Calculated properties

| Formula | Case | Theory | Remark | Result |
|---|---|---|---|---|
| 4H-SiC | Mg_Si–O_C, 4H polytype, charge +1, spin 1/2, on the hexagonal site of C and the quasi-cubic site of Si, about C1 symmetry, nucleus: Si with 4 C at 1.86 to 1.90 Å, 1.86 Å from the atom with the most spin | r2SCAN on HSE06 geometries | the isotropic part lacks core polarization | isotropic ²⁹Si hyperfine parameter A_iso 23.7 MHz; anisotropic part b of the silicon-29 hyperfine interaction (where A∥ = a + 2b) -0.76 MHz |
| non-crystalline In–Ga–Zn oxide with [In]:[Ga]:[Zn] = 10:1:1 | O atom (neighbours Ga at 1.84 Å (which has 4 O), In at 2.02 Å (6 O), In at 2.10 Å (6 O); 2.98 Å from the defect) at an O vacancy (charge 0; the missing O was bonded to 2 Ga and 1 Zn; nearest metals Ga at 1.5 Å, Ga at 1.7 Å, Zn at 2.1 Å, Ga at 3.2 Å and In at 3.5 Å) | r2SCAN ΔSCF | not checked against measurements; a learned potential made the glass; it may ionize in a larger cell | O 1s core-level shift (CLS) from the mean O binding energy in the pristine film -0.33 eV |